GaAs, temperature: 300, mass of: As, mass: 31.0 | Boltzmann equation in r²SCAN+rVV10, with As's mass set to 31 | share of the lattice thermal conductivity that is tunnelling between modes at 300 K by the Boltzmann equation in r2SCAN, with one element's mass changed: 0.35 % | share of the heat-carrying phonons' scattering that is by four-phonon collisions at 300 K by the Boltzmann equation in r2SCAN, with one element's mass changed: 21.3 % | free path beyond which half of the heat is carried at 300 K by the Boltzmann equation in r2SCAN, with one element's mass changed: 672.1 nm | lattice thermal conductivity along a at 300 K by the Boltzmann equation in r2SCAN, with one element's mass changed: 89.87 W/(m K) | lattice thermal conductivity along b at 300 K by the Boltzmann equation in r2SCAN, with one element's mass changed: 89.87 W/(m K) | lattice thermal conductivity along c at 300 K by the Boltzmann equation in r2SCAN, with one element's mass changed: 89.87 W/(m K)
PtS (P4₂/mmc), temperature: 300, mass of: S, mass: 79.0 | Boltzmann equation in r²SCAN, with S's mass set to 79 | share of the lattice thermal conductivity that is tunnelling between modes at 300 K by the Boltzmann equation in r2SCAN, with one element's mass changed: 0.12 % | share of the heat-carrying phonons' scattering that is by four-phonon collisions at 300 K by the Boltzmann equation in r2SCAN, with one element's mass changed: 7.4 % | free path beyond which half of the heat is carried at 300 K by the Boltzmann equation in r2SCAN, with one element's mass changed: 227.2 nm | lattice thermal conductivity along a at 300 K by the Boltzmann equation in r2SCAN, with one element's mass changed: 53.77 W/(m K) | lattice thermal conductivity along b at 300 K by the Boltzmann equation in r2SCAN, with one element's mass changed: 53.77 W/(m K) | lattice thermal conductivity along c at 300 K by the Boltzmann equation in r2SCAN, with one element's mass changed: 50.87 W/(m K)